We ran RPBE//rev-vdW-DF2 on the surface reaction HCOOH(ads) → CHOH(ads) + O(ads) on Cp-covered Ru(0001) (1.3 Cp nm⁻²) (1.59 nm² cell) (remark: not checked against measurements; an adsorbed state may be short-lived) and found that its reaction energy (each species adsorbed separately) is -0.14 eV.

When NH3 adsorbed on Ir(211) precovered with 1.6 (MeCp) per nm² (1.82 nm² cell) is calculated with optB88-vdW//rev-vdW-DF2 (remark: the same calculation in rev-vdW-DF2 missed its lab check on clean surfaces), the adsorption energy (negative if bound) is -1.16 eV.

We ran PBEsol at r2SCAN's lattice on a pair made of antisite gallium on the arsenic sublattice and a sulfur substitutional on arsenic in gallium monoarsenide (charge +1, Cs symmetry) (remark: the ground state's spin is unsure) and found that its mean distance from S to 4 Ga neighbours (for the defect's S, 64-site cell, one k-point) is 2.463 Å.

When an O vacancy near the interface of amorphous Al2O3 on bixbyite In2O3(001) (1.1 Å into the amorphous Al2O3 from interface 2, at a site bonded to 3 Al + 1 In) is calculated with DFT-HSE06 (remark: one site in one model; one charge is only metastable; a nearby site is lower; a lower state of another sort isn't counted; not converged with the cell's size; a lower structure may be missing; this method missed its lab check; includes rebonding), the mass-weighted displacement ΔQ between the charge states (+2/0) is 15.8 amu^½ Å.

When a pair made of a lanthanum substitutional on calcium and a lanthanum substitutional on calcium in cubic calcium difluoride (in its lowest form at each charge) is calculated with DFT-HSE06 (remark: the supercell may bias an open shell's anisotropy; not checked against measurements), the change in formation energy at a hydrostatic volume change of -1.5% (charge +1, Fermi level at the valence band top) is 168 meV, the change in formation energy at a hydrostatic volume change of +1.5% (charge +1, Fermi level at the valence band top) is -159 meV, the change in formation energy at -2% biaxial strain in the (001) plane in the most favourable orientation (charge +1, Fermi level at the valence band top) is 338 meV, the change in formation energy at +2% biaxial strain in the (001) plane in the most favourable orientation (charge +1, Fermi level at the valence band top) is -221 meV, the change in formation energy at -1% strain under uniaxial stress along [110] in the most favourable orientation (charge +1, Fermi level at the valence band top) is 29 meV and the change in formation energy at +1% strain under uniaxial stress along [110] in the most favourable orientation (charge +1, Fermi level at the valence band top) is -32 meV.

When one H atom on free-standing monolayer h-BN, four-atom hole around one B (that B and its three neighbours removed) is calculated with r2SCAN+rVV10 (remark: barely checked against measurements), the binding energy (at its deepest site, against the free atom, positive if bound) is 1.82 eV, the energy relative to ½ H2 (at its deepest site) is 0.51 eV and the energy relative to an adatom on the pristine sheet (at its deepest site) is -1.75 eV.

When CH3Cl adsorbed on Al/Cu-terminated η2-CuAl(001) (axes b < c < a) is calculated with rev-vdW-DF2 (remark: this method missed its lab check on binding energies), the harmonic free energy of adsorption at 10 Pa (200 °C) is 0.62 eV, the harmonic free energy of adsorption at 10 Pa (300 °C) is 0.83 eV and the harmonic free energy of adsorption at 10 Pa (400 °C) is 1.03 eV.

We ran DD-PBE0 on HSE06 geometries on a pair made of a hafnium substitutional on yttrium and a nitrogen substitutional on oxygen in cubic yttrium(III) oxide (charge -1, spin 1/2, on the Y site with 6 O at a mean 2.28 Å, about C1 symmetry) and found that its net spin on all the Hf atoms is 0.00 electrons, its net spin on all the N atoms is 0.00 electrons, its net spin on all the O atoms is 0.39 electrons and its net spin on all the Y atoms is 0.60 electrons.

When an ordered monolayer of the sulfonic acid C18H38O3S (R-SO3H → RSO3* + H*, R = octadecyl, H* on a surface anion) on uncoated rutile-phase GeO2(110) (4.2 molecules per nm², 3 per cell) is calculated with rev-vdW-DF2 (remark: not checked against measurements; sensitive to the slab's thickness; not every molecule is bonded to the surface; protons moved, so the layer isn't quite the equation's product), the reaction energy per molecule (from the uncoated surface and the gas, negative if favourable) is -3.25 eV and the reaction energy per area (from the uncoated surface and the gas, negative if favourable) is -13.7 eV/nm².

We ran rev-vdW-DF2//r2SCAN+rVV10 on the etch reaction LiF(s) + CH3SH(g) → Li(SCH3)(g) + HF(g) of LiF(s) (Fm-3m) (remark: only r2SCAN+rVV10 has a lab check's verdict) and found that its overall reaction energy per atom removed is 3.59 eV.

When oxidative attack by peroxyacetic acid on the Si–H bond of SiH(OH)2-H in aqueous medium (3 further explicit waters, etchant at 1 mol/L, multistep oxidation) is calculated with ωB97M-V/SMD//B3LYP-D4 (remark: this method missed its lab check; in ωB97M-V/SMD it lies below a neighboring minimum, so is no barrier from that side), the Gibbs energy of the second transition state relative to the separated reactants (2 H transfers, 25 °C) is 61.7 kJ/mol.

We ran rev-vdW-DF2 on SiH3SiH2SiH2(ads) → SiH3SiH2(ads) + SiH2(ads) on mixed-terminated (Co/Si) CoSi2(110) (remark: not checked against measurements; a bond is so stretched that an adsorbate may be little more than its pieces) and found that its reaction energy (each species adsorbed separately) is -0.45 eV.

When the etch step CF4(g) → CF2 (on 1 Al) + 2 F (each on 1 Al) (CF4 breaking its C-F bond) on clean Al(111) (1.10 nm² cell) is calculated with RPBE//r2SCAN+rVV10 (remark: not checked against measurements), the adsorption energy before reaction (negative if bound) is 0.07 eV and the reaction energy (from the separated reactants to the product) is -1.33 eV.

We ran RPBE//r2SCAN+rVV10 on the reaction Br(g) → Br(surface) on Rh(111) surface carrying 16.1 adsorbed bromine atoms per nm², with no termination before adsorption (0.75 nm² cell) (remark: r2SCAN+rVV10 missed its lab check; a rebuilt layer, which a real surface needn't reach; r2SCAN+rVV10's magnetism here may be an artefact) and found that its mean reaction energy (from zero up to this coverage) is -1.69 eV.

We ran rev-vdW-DF2 on C2H4 on Si-terminated HfSi(210) (b < c < a setting) and found that its shortest bond from adsorbate C to surface Hf is 2.65 Å, its C-H bond length within the adsorbate is 1.09 Å and its C-C bond length within the adsorbate is 1.36 Å.

We ran CCSD(T) with measured sublimation enthalpies and rev-vdW-DF2's formation energy of the solid on the reaction 5 Ti(CH3)2Cp2(g) + 3/2 Si3H8(g) → Ti5Si3(s) + 10 CpH(g) + 5 C2H4(g) + 3 H2(g) + 3/2 SiH4(g) and found that its reaction enthalpy at 298 K is 7.12 eV.

When the reaction HI* → H* + I* on Mo(110) precovered with 12.5 CO per nm² (1.12 nm² cell) is calculated with optB88-vdW//rev-vdW-DF2 (remark: the same calculation in rev-vdW-DF2 missed its lab check on clean surfaces' barriers; the clean surface was searched harder than the layer; the saddle is mainly another motion than the bond's breaking; it binds differently on the clean surface; the clean surface's value is doubtful), the energy of the transition state less that on the clean surface, both relative to the gas is 1.57 eV.

When an O atom (neighbours Zn at 1.94 Å (which has 4 O), Zn at 1.95 Å (4 O), In at 2.15 Å (4 O), In at 2.46 Å (6 O); 2.62 Å from the defect) at an O vacancy holding one H (charge -1; as H on metal; the missing O was bonded to 1 In, 1 Ga and 1 Zn; nearest metals Zn at 1.9 Å, Ga at 1.9 Å, In at 2.2 Å, Ga at 3.2 Å and In at 3.7 Å) in amorphous In-Ga-Zn oxide (In:Ga:Zn = 3:2:1) is calculated with DFT-r2SCAN (remark: such values missed their lab check; a learned potential made the glass; metals trap two of the electrons, and in HSE06 such forms are almost never as stable as charge +1), the quadrupole coupling C_Q of ¹⁷O is 3.12 MHz and the field-gradient asymmetry η is 0.22.

We ran r2SCAN+rVV10//rev-vdW-DF2 on the reaction Zr(CH3C(CH2)CH3)F3* → ZrF3* + CH3C(CH2)CH3* on Al-terminated D023-ZrAl3(110) (remark: this method puts whole depositions too far uphill) and found that its reaction energy (each species adsorbed separately) is 0.73 eV.

We ran TASK on r2SCAN geometries on bulk InSb (F-43m) in which 3.12% of the indium sites are occupied by scandium (impurity density 4.5×10²⁰ cm⁻³) (periodic array of neutral dopants, at the undoped r2SCAN+rVV10 lattice, no spin-orbit coupling) (remark: not checked against measurements) and found that its band velocity relative to the undoped band's (corrected for the array's band folding, conduction band, at the level that one electron per dopant would reach) is 0.91, its spectral weight kept by the unfolded band (conduction band, at the level that one electron per dopant would reach) is 84 %, its share of the band on Sc (conduction band, at the level that one electron per dopant would reach) is 8.0 % and its share of the band on the replaced atom before doping (conduction band, at the level that one electron per dopant would reach) is 1.5 %.

When a short-circuited Rh(001)/PbTiO3(001)/Rh(001) capacitor with a tetragonal P4mm film (16 cation planes thick, ending in TiO2 below and PbO above, fcc Rh strained to fit the film, abrupt single-domain model, polarized toward the top interface) is calculated with HSE06 band edges on the r2SCAN+rVV10 line-up (remark: this method missed its lab check), the electron barrier (interface that the polarization points away from) is 1.38 eV, the electron barrier (interface that the polarization points toward) is 1.36 eV, the hole barrier (interface that the polarization points away from) is 1.56 eV and the hole barrier (interface that the polarization points toward) is 1.57 eV.

When the reaction Sn-O + HF → Sn-F + H-O of one molecule with one Sn-O bond in amorphous phase of ZnSnO3 (at one 1.96 Å bond picked as typical, with the attacked Sn bonded to 5 O, and the leaving O to 1 Sn and 2 Zn at angles of 110° and 112° to the bond) is calculated with r2SCAN+rVV10 (remark: this method missed its lab check on reaction energies; a learned potential made the glass; other bonds change too; the search is unsure in glasses with a metal; the molecule falls apart with no barrier; the attacked bond doesn't fully break; includes a lasting rearrangement of the glass), the free energy of reaction (each gas at 1 bar, 25 °C) is -0.30 eV, the free energy of reaction (each gas at 1 bar, 400 °C) is 0.25 eV and the free energy of reaction (each gas at 1 bar, 900 °C) is 0.98 eV.

We ran HSE06 on r2SCAN geometries on an O atom (bonded to 2 Ga and 1 Zn; 3.52 Å from the defect) at interstitial H (charge -1; as a hydroxyl; nearest metals Zn at 2.5 Å, Zn at 2.5 Å, Zn at 2.8 Å, Zn at 2.9 Å and Ga at 3.0 Å) in amorphous Ga-Zn oxide (Ga:Zn = 1:5) (remark: such values missed their lab check; a learned potential made the glass; metals trap two of the electrons, and in HSE06 such forms are almost never as stable as charge +1; includes a lasting rearrangement of the glass) and found that its quadrupole coupling C_Q of ¹⁷O is 5.29 MHz.

We ran DD-r2SCAN on a molybdenum substitutional on cadmium in cadmium(II) telluride (net spin 3 μB at charge +1 and 4 μB at charge 0) (remark: such barriers missed their lab check, and real ones can be far lower) and found that its Marcus capture barrier (electron capture at charge +1) is 0.18 eV and its Marcus capture barrier (hole capture at charge 0) is 0.39 eV.